Calculated properties

| crystal | symmetry | method | result |
|---|---|---|---|
| LiTlPbO4 | Imma | DFT-r2SCAN | cell volume per atom 14.3 A^3/atom |
| CsYNiCl6 | P312 | DFT-HSE06 | calculated direct gap Eg^dir 4.99 eV |
| IrNb4S8 | P63/mmc | DFT-r2SCAN | ωp 1.77 eV; vF,rms 2.99 ×10⁵ m/s; interconnect figure of merit ρλ 50.4 ×10⁻¹⁶ Ω m²; lowest free-carrier plasma energy 1.76 eV; maximum plasma energy ħω_p 1.77 eV; product of bulk resistivity and mean free path (ρ0λ) along the optimal axis 46.5 ×10⁻¹⁶ Ω m² |
| Nb2Rh9Zn | P4/mmm | DFT-r2SCAN | ε2 at 3 eV excluding the intraband (Drude) term 28; ε2 at 5 eV excluding the intraband (Drude) term 7.2 |
| Na2CeNiF8 | P-1 | DFT-HSE06 | calculated E_gap 3.00 eV |
| KTl(HF2)2 | I422 | DFT-HSE06 | calculated E_gap 5.76 eV |
| SrIBr | C2/m | r2SCAN+rVV10 shifted to the HSE06 gap | direct absorption onset at α = 1 μm⁻¹ 5.30 eV; calculated offset of the absorption onset above the band gap 0.22 eV; direct absorption onset at α = 10 μm⁻¹ 5.68 eV; α_dir(589 nm) 0.00 per μm; ideal solar conversion efficiency of a 0.5 micron thick PV cell without phonon-assisted absorption 0.0 % |
| Y2TaIr4Ga3 | P-4m2 | DFT-r2SCAN | enthalpy of formation -0.79 eV/atom |